Cs$_2$Po (Fm-3m, no. 225) was studied in HSE06, where its calculated band gap equals 2.17 eV.